Q: What does DFT (r2SCAN) give for Sc3ZrCo2 [Pmc21]?
A: The ε_2^inter(0.5 eV) is 67, the ε_2^inter(0.75 eV) is 40, the ε_2^inter(1 eV) is 29, the ε_2^inter(1.25 eV) is 26, the ε_2^inter(1.5 eV) is 23 and the ε_2^inter(2 eV) is 20.

Task: estimate the DFT (r2SCAN) result for MgCu₆Ga₆ [Immm].
Answer: ε_2^inter(0.5 eV) 132, ε_2^inter(0.75 eV) 88, ε_2^inter(1 eV) 59, ε_2^inter(1.25 eV) 42, ε_2^inter(1.5 eV) 39 and ε_2^inter(2 eV) 28

Task: estimate the r2SCAN+rVV10 result for YSn₂Se₄ [Cmcm].
Answer: ε_2^inter(0.5 eV) 18, ε_2^inter(0.75 eV) 8.4, ε_2^inter(1 eV) 4.5, ε_2^inter(1.25 eV) 2.3, ε_2^inter(1.5 eV) 2.3 and ε_2^inter(2 eV) 6.7

Q: What does DFT (r2SCAN) give for Pt6CuSn [P4/mmm]?
A: The ε_2^inter(0.5 eV) is 78, the ε_2^inter(0.75 eV) is 44, the ε_2^inter(1 eV) is 39, the ε_2^inter(1.25 eV) is 29, the ε_2^inter(1.5 eV) is 27 and the ε_2^inter(2 eV) is 32.

Task: estimate the DFT (r2SCAN) result for GdZnAl [P6₃/mmc].
Answer: ε_2^inter(3 eV) 13 and ε_2^inter(5 eV) 8.7

Task: estimate the DFT (r2SCAN) result for EuMn₄Al₈ [I4/mmm].
Answer: ε_2^inter(0.5 eV) 67, ε_2^inter(0.75 eV) 49, ε_2^inter(1 eV) 43, ε_2^inter(1.25 eV) 33, ε_2^inter(1.5 eV) 20 and ε_2^inter(2 eV) 15

Task: estimate the DFT (r2SCAN) result for PrScGe [I4/mmm].
Answer: ε_2^inter(3 eV) 11 and ε_2^inter(5 eV) 10

Q: What does DFT (r2SCAN) give for Rh₄Pt₃Cu [C2/m]?
A: The ε_2^inter(0.5 eV) is 306, the ε_2^inter(0.75 eV) is 166, the ε_2^inter(1 eV) is 85, the ε_2^inter(1.25 eV) is 55, the ε_2^inter(1.5 eV) is 40 and the ε_2^inter(2 eV) is 25.

Q: What does DFT (r2SCAN) give for ScMg12 [I4/mmm]?
A: The ε_2^inter(0.5 eV) is 112, the ε_2^inter(0.75 eV) is 70, the ε_2^inter(1 eV) is 63, the ε_2^inter(1.25 eV) is 52, the ε_2^inter(1.5 eV) is 44 and the ε_2^inter(2 eV) is 22.

Q: What does DFT (r2SCAN) give for Mg₆PtZn [I4/mmm]?
A: The ε_2^inter(0.5 eV) is 87, the ε_2^inter(0.75 eV) is 46, the ε_2^inter(1 eV) is 49, the ε_2^inter(1.25 eV) is 47, the ε_2^inter(1.5 eV) is 34 and the ε_2^inter(2 eV) is 16.

Task: estimate the DFT (r2SCAN) result for Li₁₅Pd₄ [I-43d].
Answer: ε_2^inter(3 eV) 5.6 and ε_2^inter(5 eV) 1.7

Q: What does DFT (r2SCAN) give for Rh₄Pd₅Ge₄ [I4/m]?
A: The ε_2^inter(3 eV) is 14 and the ε_2^inter(5 eV) is 7.7.